DFT results

With DFT (r2SCAN), we obtain for hexagonal NbSi2 a London penetration depth without defects in r2SCAN, with any correction for spin-orbit coupling of 66 nm, a coherence length without defects in r2SCAN, with any correction for spin-orbit coupling of 2106 nm, a product of λ and the phonons' mean square energy in r2SCAN, with any correction for spin-orbit coupling of 365 meV² and a logarithmic mean energy of the phonons that couple of 28.5 meV.
With DFT (r2SCAN), we obtain for orthorhombic neodymium nickel silicide (NdNiSi2) [Cmcm, orthorhombic] a London penetration depth without defects in r2SCAN, with any correction for spin-orbit coupling of 50 nm, a coherence length without defects in r2SCAN, with any correction for spin-orbit coupling of 1867 nm, a product of λ and the phonons' mean square energy in r2SCAN, with any correction for spin-orbit coupling of 272 meV² and a logarithmic mean energy of the phonons that couple of 21.5 meV.